| formula | space group | functional | result |
|---|---|---|---|
| strontium cobalt silicide (SrCo2Si) | P63/mmc, hexagonal | r²SCAN | bare conduction-electron plasma energy Ep 4.02 eV; lowest of the three principal unscreened plasma energies 0.17 eV; lowest plasmon excitation energy 12.72 eV; solar absorptance αs (opaque) 50 %; fraction of daylight transmitted by a 10-nm-thick film 31 %; energy width ΔE of the hyperbolic window 0.45 eV |
| La2ZnSi | Imm2 | r²SCAN | bare conduction-electron plasma energy Ep 3.41 eV; lowest of the three principal unscreened plasma energies 3.19 eV; lowest plasmon excitation energy 12.65 eV; localized surface plasmon resonance quality factor −ε1/ε2 at 633 nm 0.10; solar absorptance αs (opaque) 41 %; fraction of daylight transmitted by a 10-nm-thick film 20 % |
| intermetallic Hf3Zn5 | Cmcm, orthorhombic | r²SCAN | bare conduction-electron plasma energy Ep 3.44 eV; lowest of the three principal unscreened plasma energies 3.30 eV; lowest plasmon excitation energy 14.99 eV; localized surface plasmon resonance quality factor −ε1/ε2 at 633 nm 0.44; solar absorptance αs (opaque) 41 %; fraction of daylight transmitted by a 10-nm-thick film 34 % |
| Y5Sb4S | I4/m, tetragonal | r²SCAN+rVV10 | bare conduction-electron plasma energy Ep 3.21 eV; lowest plasmon excitation energy 0.89 eV; transparency bandwidth above the plasmon resonance 0.00 eV; solar absorptance αs (opaque) 62 %; fraction of daylight transmitted by a 10-nm-thick film 38 %; energy width ΔE of the hyperbolic window 0.00 eV |
| yttrium palladium copper germanide (YPdCuGe2) | I-4m2, tetragonal | r²SCAN | bare conduction-electron plasma energy Ep 5.45 eV; lowest of the three principal unscreened plasma energies 4.86 eV; lowest plasmon excitation energy 15.62 eV; localized surface plasmon resonance quality factor −ε1/ε2 at 633 nm 0.08; solar absorptance αs (opaque) 44 %; fraction of daylight transmitted by a 10-nm-thick film 35 % |
| Ti2VFe | P4/mmm | r²SCAN | bare conduction-electron plasma energy Ep 2.99 eV; lowest of the three principal unscreened plasma energies 2.75 eV; lowest plasmon excitation energy 9.71 eV; solar absorptance αs (opaque) 44 %; fraction of daylight transmitted by a 10-nm-thick film 18 %; energy width ΔE of the hyperbolic window 0.00 eV |
| barium platinum arsenide (BaPtAs2) | Cmcm, orthorhombic | r²SCAN | bare conduction-electron plasma energy Ep 3.92 eV; lowest of the three principal unscreened plasma energies 2.31 eV; lowest plasmon excitation energy 12.39 eV; solar absorptance αs (opaque) 48 %; fraction of daylight transmitted by a 10-nm-thick film 38 %; energy width ΔE of the hyperbolic window 0.00 eV |
| intermetallic HfNbMn4 | F-43m, cubic | r²SCAN | bare conduction-electron plasma energy Ep 1.04 eV; lowest plasmon excitation energy 8.58 eV; solar absorptance αs (opaque) 42 %; fraction of daylight transmitted by a 10-nm-thick film 20 %; average imaginary part of the interband relative permittivity (800–2500 nm) 46 |
| Y3NS2 | Immm | r²SCAN | bare conduction-electron plasma energy Ep 5.13 eV; lowest of the three principal unscreened plasma energies 4.07 eV; lowest plasmon excitation energy 2.41 eV; transparency bandwidth above the plasmon resonance 0.00 eV; localized surface plasmon resonance quality factor −ε1/ε2 at 633 nm 0.90; solar absorptance αs (opaque) 43 % |
| HgIn2Te2 | P21/m | r²SCAN+rVV10 | bare conduction-electron plasma energy Ep 4.34 eV; lowest of the three principal unscreened plasma energies 4.05 eV; lowest plasmon excitation energy 13.06 eV; solar absorptance αs (opaque) 48 %; fraction of daylight transmitted by a 10-nm-thick film 23 %; energy width ΔE of the hyperbolic window 0.00 eV |
| strontium calcium gallium oxide (Sr2CaGaO) | P4/mmm, tetragonal | r²SCAN+rVV10 | bare conduction-electron plasma energy Ep 2.55 eV; lowest of the three principal unscreened plasma energies 2.36 eV; lowest plasmon excitation energy 8.33 eV; solar absorptance αs (opaque) 61 %; fraction of daylight transmitted by a 10-nm-thick film 41 %; energy width ΔE of the hyperbolic window 0.00 eV |
| Ti4In2BN | P-3m1 | r²SCAN | bare conduction-electron plasma energy Ep 3.18 eV; lowest of the three principal unscreened plasma energies 2.12 eV; lowest plasmon excitation energy 13.92 eV; solar absorptance αs (opaque) 46 %; fraction of daylight transmitted by a 10-nm-thick film 24 %; energy width ΔE of the hyperbolic window 0.00 eV |
| barium thallium antimonide (Ba3Tl4Sb4) | Immm, orthorhombic | r²SCAN+rVV10 | bare conduction-electron plasma energy Ep 2.46 eV; lowest of the three principal unscreened plasma energies 1.92 eV; lowest plasmon excitation energy 10.34 eV; solar absorptance αs (opaque) 51 %; fraction of daylight transmitted by a 10-nm-thick film 23 %; energy width ΔE of the hyperbolic window 0.04 eV |
| intermetallic Pd2AuGa4 | C2/m, monoclinic | r²SCAN | bare conduction-electron plasma energy Ep 6.78 eV; lowest of the three principal unscreened plasma energies 4.97 eV; lowest plasmon excitation energy 13.91 eV; localized surface plasmon resonance quality factor −ε1/ε2 at 633 nm 0.75; solar absorptance αs (opaque) 30 %; fraction of daylight transmitted by a 10-nm-thick film 31 % |
| calcium iridium oxide (CaIrO3) | P6322, hexagonal | r²SCAN | bare conduction-electron plasma energy Ep 2.71 eV; lowest of the three principal unscreened plasma energies 0.58 eV; lowest plasmon excitation energy 1.99 eV; transparency bandwidth above the plasmon resonance 1.53 eV; solar absorptance αs (opaque) 72 %; fraction of daylight transmitted by a 10-nm-thick film 95 % |
| V4W4Mo3 | C2/m | r²SCAN | bare conduction-electron plasma energy Ep 6.07 eV; lowest of the three principal unscreened plasma energies 5.51 eV; lowest plasmon excitation energy 10.78 eV; localized surface plasmon resonance quality factor −ε1/ε2 at 633 nm 0.05; solar absorptance αs (opaque) 35 %; fraction of daylight transmitted by a 10-nm-thick film 17 % |
| CrSbS2 | R-3m, rhombohedral | r²SCAN | bare conduction-electron plasma energy Ep 4.91 eV; lowest of the three principal unscreened plasma energies 1.10 eV; lowest plasmon excitation energy 19.85 eV; onset of interband transitions 0.73 eV; solar absorptance αs (opaque) 49 %; fraction of daylight transmitted by a 10-nm-thick film 35 % |
| intermetallic SrCa2LaCo | P4/mmm, tetragonal | r²SCAN | bare conduction-electron plasma energy Ep 2.39 eV; lowest of the three principal unscreened plasma energies 2.05 eV; lowest plasmon excitation energy 10.26 eV; localized surface plasmon resonance quality factor −ε1/ε2 at 633 nm 0.28; solar absorptance αs (opaque) 46 %; fraction of daylight transmitted by a 10-nm-thick film 35 % |
| Fe2Ge3 | R-3c | r²SCAN | bare conduction-electron plasma energy Ep 1.89 eV; lowest of the three principal unscreened plasma energies 1.57 eV; lowest plasmon excitation energy 18.38 eV; solar absorptance αs (opaque) 49 %; fraction of daylight transmitted by a 10-nm-thick film 16 %; energy width ΔE of the hyperbolic window 0.00 eV |
| Cu2SnGeAs4 | I-4 | r²SCAN | bare conduction-electron plasma energy Ep 4.05 eV; lowest of the three principal unscreened plasma energies 3.98 eV; lowest plasmon excitation energy 16.12 eV; solar absorptance αs (opaque) 54 %; fraction of daylight transmitted by a 10-nm-thick film 50 %; energy width ΔE of the hyperbolic window 0.00 eV |
| Sn6P2Se3S | C2/m, monoclinic | r²SCAN+rVV10 | bare conduction-electron plasma energy Ep 4.21 eV; lowest of the three principal unscreened plasma energies 3.66 eV; lowest plasmon excitation energy 16.02 eV; solar absorptance αs (opaque) 41 %; fraction of daylight transmitted by a 10-nm-thick film 8 %; energy width ΔE of the hyperbolic window 0.00 eV |
| intermetallic SrIrCu3 | Cmcm, orthorhombic | r²SCAN | bare conduction-electron plasma energy Ep 4.14 eV; lowest of the three principal unscreened plasma energies 3.10 eV; lowest plasmon excitation energy 10.02 eV; localized surface plasmon resonance quality factor −ε1/ε2 at 633 nm 0.12; solar absorptance αs (opaque) 41 %; fraction of daylight transmitted by a 10-nm-thick film 28 % |
| scandium iridium gold carbide (Sc2IrAuC) | P4/mmm, tetragonal | r²SCAN | bare conduction-electron plasma energy Ep 4.02 eV; lowest of the three principal unscreened plasma energies 3.69 eV; lowest plasmon excitation energy 10.70 eV; solar absorptance αs (opaque) 47 %; fraction of daylight transmitted by a 10-nm-thick film 34 %; energy width ΔE of the hyperbolic window 0.00 eV |
| PrAs | P4/mmm | r²SCAN+rVV10 | bare conduction-electron plasma energy Ep 3.84 eV; lowest of the three principal unscreened plasma energies 2.61 eV; lowest plasmon excitation energy 10.62 eV; solar absorptance αs (opaque) 50 %; fraction of daylight transmitted by a 10-nm-thick film 28 %; energy width ΔE of the hyperbolic window 0.33 eV |
| AgCu2SiSe4 | I-42m | r²SCAN | bare conduction-electron plasma energy Ep 2.37 eV; lowest of the three principal unscreened plasma energies 2.21 eV; lowest plasmon excitation energy 16.03 eV; solar absorptance αs (opaque) 72 %; fraction of daylight transmitted by a 10-nm-thick film 88 %; energy width ΔE of the hyperbolic window 0.00 eV |
| intermetallic IrCu2Ga8 | C2/m, monoclinic | r²SCAN | bare conduction-electron plasma energy Ep 5.79 eV; lowest of the three principal unscreened plasma energies 3.82 eV; lowest plasmon excitation energy 14.96 eV; localized surface plasmon resonance quality factor −ε1/ε2 at 633 nm 0.28; solar absorptance αs (opaque) 29 %; fraction of daylight transmitted by a 10-nm-thick film 15 % |
| Nb3PTe3 | P63/m, hexagonal | r²SCAN | bare conduction-electron plasma energy Ep 1.86 eV; lowest of the three principal unscreened plasma energies 1.50 eV; lowest plasmon excitation energy 18.80 eV; solar absorptance αs (opaque) 53 %; fraction of daylight transmitted by a 10-nm-thick film 34 %; energy width ΔE of the hyperbolic window 0.00 eV |
| Ba2Ag2Au4Al | I4/mmm | r²SCAN | bare conduction-electron plasma energy Ep 4.89 eV; lowest of the three principal unscreened plasma energies 3.92 eV; lowest plasmon excitation energy 10.18 eV; localized surface plasmon resonance quality factor −ε1/ε2 at 633 nm 0.55; solar absorptance αs (opaque) 38 %; fraction of daylight transmitted by a 10-nm-thick film 36 % |
| La4RhPS2 | P2/m, monoclinic | r²SCAN+rVV10 | bare conduction-electron plasma energy Ep 2.36 eV; lowest of the three principal unscreened plasma energies 1.51 eV; lowest plasmon excitation energy 11.87 eV; solar absorptance αs (opaque) 64 %; fraction of daylight transmitted by a 10-nm-thick film 45 %; energy width ΔE of the hyperbolic window 0.00 eV |
| ordered Hf0.5Zr0.5C | P4/mmm, tetragonal | r²SCAN | bare conduction-electron plasma energy Ep 3.31 eV; lowest plasmon excitation energy 16.19 eV; solar absorptance αs (opaque) 52 %; fraction of daylight transmitted by a 10-nm-thick film 33 %; energy width ΔE of the hyperbolic window 0.00 eV; average imaginary part of the interband relative permittivity (800–2500 nm) 25 |
| intermetallic PdInGa | Pnma, orthorhombic | r²SCAN | bare conduction-electron plasma energy Ep 5.60 eV; lowest of the three principal unscreened plasma energies 4.55 eV; lowest plasmon excitation energy 13.22 eV; localized surface plasmon resonance quality factor −ε1/ε2 at 633 nm 0.64; solar absorptance αs (opaque) 28 %; fraction of daylight transmitted by a 10-nm-thick film 24 % |
| ordered Na2Ba0.25Sr0.75 | P3m1, trigonal | r²SCAN | bare conduction-electron plasma energy Ep 3.13 eV; lowest of the three principal unscreened plasma energies 2.43 eV; lowest plasmon excitation energy 6.33 eV; localized surface plasmon resonance quality factor −ε1/ε2 at 633 nm 3.2; solar absorptance αs (opaque) 18 %; fraction of daylight transmitted by a 10-nm-thick film 72 % |